Computed values

Ce3 Ge2 Pt4 Si2 [#71], pressure: 3 GPa
functional: HSE
theoretical bandgap: 0.00 eV

Li2SiO3 [Cmc21]
functional: HSE06@PBE
theoretical bandgap: 7.06 eV

Ba1 Ge2 O6 Zn1 [#148], cell parameters taken from SrZnGe<sub>2</sub>O<sub>6</sub>
functional: DSH
theoretical bandgap: 6.87 eV

Al3 Ni2 Pt1 [#156], under biaxial strain of -1% in the (10-10) plane
functional: HSE
theoretical bandgap: 0.00 eV

C22H12N2O2S [P-1], at 4 GPa
functional: DSH
theoretical bandgap: 1.59 eV

YTaO4 [Cmc21]
functional: revTPSS
theoretical bandgap: 3.66 eV
lab value: YTaO4 (phase not stated): optical gap = 5.1 eV (undoped, absorption and luminescence spectra)

Mo6 Nb1 Ti1 [#123]
functional: rMS-RPBEl
theoretical bandgap: 0.00 eV

BeNa2F4 [I-42m]
functional: r²SCAN
theoretical bandgap: 7.79 eV

As6 Cu4 N12 O1 [#217], pressure: 6 GPa
functional: HSE
theoretical bandgap: 0.00 eV

As1 Bi1 Se3 [#160]
functional: rVV10
theoretical bandgap: 0.26 eV

C4 Cl6 Ge2 O4 Ru1 [#14], pressure: 3 GPa
functional: rVV10
theoretical bandgap: 2.84 eV

UAuP2 [I4/mmm]
functional: PBEsol+SOC
theoretical bandgap: 0.00 eV

Mg4Mn3S6Se [R3m]
functional: HSE
remark: doubtful: two programs disagree under PBEsol
theoretical bandgap: 2.57 eV

TiNi3SiGe [P-6m2]
functional: HSE
theoretical bandgap: 0.00 eV

C<sub>14</sub>H<sub>14</sub>B<sub>2</sub>N<sub>2</sub>O<sub>12</sub>Pt [#2], pressure: 1.5 GPa
functional: rVV10
theoretical bandgap: 1.38 eV

Ge3 Si1 [#11], under biaxial strain of -1% in the (001) plane
functional: GFN1-xTB (tight binding)
theoretical bandgap: 0.00 eV

Ir1 Mn1 O4 [#10], under biaxial strain of +2% in the (100) plane
functional: r²SCAN
remark: doubtful
theoretical bandgap: 0.00 eV

Al4 As1 N1 P2 [#156]
functional: SCAN0
theoretical bandgap: 1.41 eV

Al2 Ni1 Ru4 Ta1 [#166]
functional: PBEsol+DMFT
theoretical bandgap: 0.00 eV

Al4 Co1 Ir1 Rh2 [#166]
functional: optB88-vdW
theoretical bandgap: 0.00 eV

Hf1 N2 O1 Zr1 [#107]
functional: B3PW91
theoretical bandgap: 3.22 eV

sodium lanthanum titanate (NaLaTi<sub>2</sub>O<sub>6</sub>) [#123], cell parameters taken from NaLaZr<sub>2</sub>O<sub>6</sub>
functional: GGA-PBEsol
theoretical bandgap: 1.56 eV

Ag2 Al1 Nb3 Ru6 [#71]
functional: r²SCAN
theoretical bandgap: 0.00 eV

Al1 Ga4 N1 P4 [#1], under biaxial strain of -0.8% in the (001) plane
functional: AK13
theoretical bandgap: 2.47 eV

wurtzite GaAs [P63mc], +3% biaxial strain in the (11-20) plane, other dimensions held
functional: HSE
theoretical bandgap: 0.69 eV
lab value: unstrained GaAs (zincblende, F-43m): band gap = 1.4 eV

In1 O1 P1 Zn1 [#26], under uniaxial strain of -0.75% in the [100] direction
functional: v2-sregTM
theoretical bandgap: 0.00 eV

AuInSe2 [R-3m]
functional: HSE
theoretical bandgap: 0.00 eV

MgCo2Pb [P4/mmm]
functional: GGA-PBEsol
theoretical bandgap: 0.00 eV

Sb1 Sc2 Se1 [#59]
functional: OFR2
theoretical bandgap: 0.00 eV

In4B2P5As [P3m1]
functional: GGA-PBEsol
theoretical bandgap: 0.00 eV

Al3 Co4 Ga1 [#123], pressure: 10 GPa
functional: r²SCAN
theoretical bandgap: 0.00 eV

Al1 In1 N3 Sc1 [#156], uniaxially strained by +2.4% along [0001], zero transverse strain
functional: LAK
theoretical bandgap: 1.48 eV